Calculated properties

According to rev-vdW-DF2, NH3 adsorbed on Mo(321) precovered with 2.7 CH2CHCH2 per nm² (1.11 nm² cell) has a shortest N–Mo bond length between adsorbate and surface of 2.31 Å and a longest N–H bond in the adsorbed species of 1.03 Å.
At the ωB97M-V/SMD//B3LYP-D4 level, the solution-phase hydrolysis, assisted by acetic acid, of the Si-N bond of Si(NHSiH3)2F-NHSiH3 as a cluster model of silicon nitride (3 further explicit waters, etchant at 1 mol/L, associative path) (remark: this method missed its lab check; the change with temperature is unreliable; ωB97M-V's Si-N barriers are far below those from measured etch rates) shows a ΔG‡(80 °C, largest rise from reactants or any earlier minimum) of 52.5 kJ/mol and a log10 of the Eyring rate constant per bond (s⁻¹) at 80 °C and 1 M etchant of 5.1.
According to PBEsol + non-self-consistent spin-orbit coupling on rescaled r2SCAN geometries, an unsupported (100) film with a thickness of 1.03 nm, made of cubic OsSi [Pm-3m] (7 atomic layers, both faces Si-terminated, 300 K, current along [010]) (remark: not checked against measurements; functionals differ widely on its moments) has a ballistic conductance normalised to width of 11.3 G₀/nm, a ballistic conductance per unit area of 0.855 ×10¹⁵ S/m², a ballistic conductance per unit area relative to bulk of 2.41 and a (σ/τ)/(σ/τ)_bulk at equal constant τ of 1.06.
At the GGA-PBEsol level, the band of the bend of OH bonded to Ga and In (the 4th highest in wavenumber of 4 such; 2 modes per cell) at the reacting site after the step O-H* + WF6 → O-WF5* + HF on a-InGaZnO4 surface at a coverage of 6.9 OH/nm² (1.2 nm² cell) (remark: not checked against measurements; one small patch, and a learned potential made the glass; the product may have lower forms) shows an absolute IR intensity A per cell (E-field perpendicular to the surface) of 7.3 km/mol.
According to ωB97M-V/SMD//B3LYP-D4, the aqueous cleavage of the Si-N bond of SiF2-NH in the ring SiF2NH(SiH2NH)2 (a cluster model of silicon nitride) by HF with H3O⁺ (3 further explicit waters, etchant at 1 mol/L, its parts already together, associative path) (remark: this method missed its lab check; ωB97M-V's Si-N barriers are far below those from measured etch rates) has an in vacuo electronic energy contribution to the free energy of activation at 25 °C of -68.1 kJ/mol, a continuum solvation correction ΔΔG_solv to the free-energy barrier at 25 °C of 36.7 kJ/mol, a zero-point correction to the Gibbs free energy barrier at 25 °C of 6.4 kJ/mol, a ΔH_therm contribution to ΔG‡(25 °C) of 6.1 kJ/mol and a -TΔS term in the Gibbs free energy barrier at 25 °C of 43.2 kJ/mol.
According to a mean-field microkinetic model on optB88-vdW//rev-vdW-DF2 (worse than guessing on published processes), thermal ALD of TaN on N-terminated ε-TaN(10-11) from Ta(N(CH3)2)5, then (CH3)2NNH2 (doses: 10 Pa for 2 s then 100 Pa for 10 s, with 5 s purges) (remark: this model missed its lab check; the model lacks some of a nitride's states, so a lack of growth may be false; the model has no sink for the precursor's carbon, so any that stays limits growth; no growth of TaN, with solid C favoured; that may be false, as this functional puts deposition too far uphill) has a net N gain per ALD cycle at a substrate temperature of 200 °C of 0.032 atoms/nm², a net Ta gain per ALD cycle at a substrate temperature of 200 °C of 0.00 atoms/nm², a net N gain per ALD cycle at a substrate temperature of 300 °C of 0.00 atoms/nm², a net Ta gain per ALD cycle at a substrate temperature of 300 °C of 0.00 atoms/nm², a net N gain per ALD cycle at a substrate temperature of 400 °C of 0.00 atoms/nm² and a net Ta gain per ALD cycle at a substrate temperature of 400 °C of 0.00 atoms/nm².
At the GGA-PBEsol level, ruthenium atoms randomly occupying nickel lattice sites in cubic NiAl [Pm-3m] (6.1 per 100 lattice sites, or 12% of the Ni sites) shows a calculated density of 6.32 g/cm3 and a volume change relative to the perfect crystal with the same number of lattice sites (uncertainty at least 0.5 percentage points) of 2.3 %.
According to HISS, the V_Ga-F_O complex in β-Ga2O3 [C2/m] (on the Ga site with 4 O neighbours at a mean 1.84 Å and the O site with 3 Ga neighbours at a mean 1.91 Å, net spin 3 μB at charge +1 and 2 μB at charge 0, in a metastable form at charge 0) (remark: the spin is unsure; such values missed their lab check) has an emission FWHM at 0 K for electron capture in charge state +1 of 0.62 eV.
According to HSE06 hybrid DFT, the Ru_Ti defect in rutile TiO2 [P42/mnm] (net spin 2 μB at charge +2 and 3 μB at charge +1) (remark: depends on the cell's size; the host itself traps this carrier about as well) has a (2+/1+) double donor level above the valence band of 0.50 eV and a (2+/1+) double donor level below the conduction band of 2.92 eV.
At the r2SCAN+rVV10 level, Dy-substituted wurtzite AlN (25% cation-site substitution) (stress-free, one quasi-random Al36Dy12N48 cell) shows a mean dimensionless internal parameter, u of 0.3887.
At the r2SCAN+rVV10 level, the ligand transfer F* + Al(C2H5)3 → C2H5* + AlF(C2H5)2, which hands C2H5 to a top Al atom (originally bonded to 2 O and 2 F) on amorphous Al2O3 with 7.2 F per nm² (1.11 nm² cell) (remark: one patch of a glass that a learned potential made; the surface is metastable, as it has a lower form) shows a C-Al separation at the saddle point (bond formed in the reaction) of 2.01 Å, an Al-F separation at the saddle point (bond formed in the reaction) of 1.76 Å, a r(Al-C) at the TS, bond broken of 2.60 Å, a r(F-Al) at the TS, bond broken of 1.90 Å and a lower bound on the imaginary-mode wavenumber of the transition state of 106 1/cm.
At the r2SCAN-D4/SMD//B3LYP-D4 level, aqueous oxidation of an edge Si(OH)2-Si linkage in an H-terminated 10-atom Si cluster that represents the (100) surface, by H2O2 in the presence of HF (3 further explicit waters, etchant at 1 mol/L, its parts already together, multistep oxidation) (remark: this method missed its lab check; the change with temperature is unreliable) shows a log10 of the per-bond transition state theory rate in s⁻¹ at 80 °C with 1 M preformed etchant complex of 2.7.
According to r2SCAN+rVV10, AlN(10-10), with one F on each top Al and one H on each top N, after replacing 4.3 N per nm² by 3 F each (0.93 nm² cell) (remark: a rebuilt layer, which a real surface needn't reach; from a provisional projection) has a bond-averaged F-Al ICOHP for added F atoms with Al coordination number 2 of -5.07 eV and an average F–Al ICOBI of added F atoms coordinated to 2 Al of 0.37.
At the r2SCAN meta-GGA level, an O atom (bonded to 4 Zn; 2.95 Å from the defect) at interstitial H (charge -1; as a hydroxyl; nearest metals Zn at 2.5 Å, Zn at 2.6 Å, Zn at 2.7 Å, Zn at 2.7 Å and Zn at 2.8 Å) in In-Zn-O in the amorphous phase (In:Zn at. ratio 1:3) (remark: not checked against measurements; a learned potential made the glass; it may ionize in a larger cell; metals trap two of the electrons, and in HSE06 such forms are almost never as stable as charge +1; includes a lasting rearrangement of the glass; without the cell's charged background, about 0.2 eV higher per unit of positive charge; with the core hole its sign may differ) shows an O 1s binding energy shift without final-state effects, relative to the O average in the defect-free film of 0.28 eV and an initial-state ΔBE(O 1s) vs. the same atom without the defect of -0.21 eV.
At the r2SCAN meta-GGA level, diffusion of interstitial lithium in hexagonal TiB2 [P6/mmm] (remark: not checked against measurements) shows a migration barrier within the (001) plane of 0.35 eV and an activation energy for migration in three dimensions of 1.79 eV.
According to PBEsol ΔSCF on r2SCAN+rVV10 geometries, a Si atom (in SiH3; bonded to 3 H, and to O of the surface) of the adsorbed product of the step O-H* + SiH3(NiPr2) → O-SiH3* + HNiPr2 on hydroxylated hexagonal La2O3(0001) surface at a coverage of 10.0 OH nm⁻² (coverage 0.83 per nm²) (remark: its lab check passed, but had no case like this; one of several forms of this termination; the surface is metastable, as it has a lower form; the product may have lower forms; a little less sure, as it converged slowly) has a Si 2p3/2 core-level binding energy (CLBE, from the surface's pre-adsorption vacuum level, aligned to one measured peak) of 105.02 eV.